Simulation summary

| Formula | Symmetry | System | Functional | Remark | Result | experiment |
|---|---|---|---|---|---|---|
| TaVCTe$_2$ | P3m1, No. 156 | - | r2SCAN+D3(BJ) | - | ΔH$_f$ -0.49 eV per atom | - |
| full-Heusler Co$_2$MnGe | - | biaxially strained by -3% in the (001) plane | r²SCAN | - | magnetization M 1.25 Bohr magnetons per atom | unstrained Co2MnGe (Heusler, Fm-3m): saturation moment per atom 1.23 μB |
| NaKRbSb | P$\bar{3}$m1, No. 164 | - | DSH+SOC | - | calculated minimum direct band gap 1.142 eV | - |
| TiPd$_3$TeSe$_7$ | Cm, No. 8 | fixed Pt$_3$TiTeSe$_7$ cell | mBEEF | - | D(E) averaged from about 0.4 eV below to about 0.4 eV above E$_F$ 0.297 states/eV per atom | - |
| GaIn$_7$Sb$_8$ | P$\bar{4}$m2, No. 115 | -0.8% [110] uniaxial strain | r²SCAN | - | unit cell dimension a 4.592 Å; cell length c 26.09 Å; density 5.576 g cm⁻³; average nearest-neighbour interatomic distance 2.809 Å; shortest center-to-vertex distance in the Ga coordination polyhedron 2.715 Å; longest center-to-vertex distance in the Ga coordination polyhedron 2.715 Å | - |
| CoHfLiGe | F$\bar{4}$3m, No. 216 | fixed LiHfIrGe cell | DD-r2SCANH | - | calculated minimum direct band gap 2.063 eV; maximum atom-resolved spin moment 0.000 Bohr magnetons | - |
| Ga$_3$AgPtPd$_3$La$_2$ | Cm, No. 8 | biaxially strained by -2% in the (001) plane | GGA-PBEsol | - | mean atomic volume 19.0 Å³/atom | - |
| W$_2$TiCr$_2$N$_5$ | P3m1, No. 156 | biaxially strained by +1% in the (0001) plane | HSE | - | magnetization M 0.35 Bohr magnetons per atom | - |
| monoclinic HfS₃Se₃SnZr | Cm, monoclinic | on the lattice of HfZrTiS3Se3 | r2SCAN+D3(BJ) | - | average nearest-neighbour interatomic distance 2.561 Å; mean distance d$_{avg}$ of the 6 nearest atoms from the Sn site 2.615 Å | - |
| TiSc$_2$MgO | P4/mmm, No. 123 | - | MACE-MPA-0 (machine-learned potential) | - | ΔH$_f$ -1.15 eV per atom | - |
| BiZnPd$_5$ | P4/mmm, No. 123 | biaxially strained by +3% in the (001) plane | GGA-PBEsol | doubtful | D(E) averaged from about 0.2 eV below to about 0.2 eV above E$_F$ 0.625 states/eV per atom; strain-induced change in total energy 9.131 meV atom⁻¹ | - |
| AlVIr$_2$ | Fm$\bar{3}$m, No. 225 | fixed Mn$_2$VAl cell | PBEsol+DMFT | - | highest long-lived on-site d-electron moment in the paramagnetic (PM) phase 1.042 Bohr magnetons; maximum short-time (τ = 0) d-shell moment 2.040 Bohr magnetons; mass enhancement m*/m 1.542 | - |
| Ni$_2$PdLu$_3$ | P4/mmm, No. 123 | biaxially strained by +2% in the (100) plane | WC | - | D(E) averaged from about 0.2 eV below to about 0.2 eV above E$_F$ 0.643 states/eV per atom | - |
| SnAuNi$_2$ | Amm2, No. 38 | - | SevenNet-0 (machine-learned potential) | doubtful: it relaxed to a cell whose proportions differ from the given one's by over 8% | bulk modulus B 118 GPa | - |
| In$_2$NiYb | Cmcm, No. 63 | - | OFR2 | - | D(E) averaged from about 0.2 eV below to about 0.2 eV above E$_F$ 0.445 states/eV per atom | - |
| RbKZrCl6 | I-4 | - | LAK | doubtful | reciprocal of the direction-averaged inverse hole effective mass 2.236 mₑ | - |